Computed values

Formula	Space group	Functional	Volume [Å³ per atom]
TbDyNBrCl2	C2/m	r2SCAN+rVV10	23
orthorhombic Co$_5$IrPt$_6$	Immm, No. 71	r2SCAN meta-GGA	14
monoclinic Y$_4$SbAsTe$_2$	P2/m, No. 10	r2SCAN+rVV10	28
tetragonal CaRhAs$_2$	P4/nmm, No. 129	r2SCAN meta-GGA	20